compound	case	functional	distance from the manganese centre to a ligand nitrogen atom [Å]	nitrogen–manganese–nitrogen angle [degrees]
gaseous Mn(iPr-amd)⁺	sextet, cation of: (N,N'-diisopropylacetamidinato)manganese	ωB97X-D3(BJ)	1.982	69